Ti5Nb4Al (#123) (cell parameters taken from Ti5W4Al) was studied in r2SCAN+SOC, where its DOS within ~0.2 eV of EF equals 1.488 states/eV per atom.
Within BEEF-vdW, La2NiCuGe2 (#187) (+2% biaxial strain in (0001), no Poisson relaxation) is found to have a DOS within ~0.2 eV of EF of 0.766 states/eV per atom.
Within PBEsol+SOC, HfTiNbSn (P4mm) (+1.6% biaxial strain in the (001) plane) is found to have a DOS within ~0.2 eV of EF of 0.728 states/eV per atom, a mean Fermi velocity ⟨vF⟩ of 3.389 10⁵ m/s, an E(ε) − E(0) of 5.882 meV/atom and a mean in-plane stress σ∥ (positive = tensile) of 3.058 GPa.
Within OFR2, WCu3Ni4 (#139) is found to have a DOS within ~0.2 eV of EF of 0.620 states/eV per atom.